Simulation summary

At the rev-vdW-DF2 level, La4Sc2O9 (Cm) (remark: doubtful: it includes the strain energy of another functional's geometry) shows a mixing energy relative to Sc2O3 and La2O3 in the C2/m structure of 72.69 meV per atom.